Calculated properties

| Crystal | Symmetry | Theory | Remark | Result |
|---|---|---|---|---|
| Ga5AlSb6 | Cm | PET-OMat-S (machine-learned potential) | - | Debye temperature (elastic) 247.2 K |
| Ga5P4As | I-4m2 | GFN1-xTB (tight binding) | without LO-TO splitting | highest Γ-point phonon frequency 341 cm⁻¹ |
| SiGe5N8 | Pm | DFT-r2SCAN | doubtful: two programs disagree under PBEsol | heat of formation -0.38 eV/atom |
| ScAl2N3 | P3m1 | DFT-PBEsol | - | total (electronic + ionic) dielectric constant 10.4 |